First-principles data

r2SCAN run on double perovskite Ba2ScNbO6 (Fm-3m), (100) surface, ending in Ba2O2 over ScNbO4, from the bulk band edges finished: ionisation energy = 3.9 eV
DD-RSH-CAM run on Te2SeO7 (Pmn2_1), Mn dopant on a Te site (MnTe) finished: E(+1/0) - E_VBM = 0.96 eV, E_CBM - E(+1/0) = 4.90 eV, E(0/-1) - E_VBM = 1.13 eV, E_CBM - E(0/-1) = 4.74 eV, E(-1/-2) - E_VBM = 5.67 eV, E_CBM - E(-1/-2) = 0.19 eV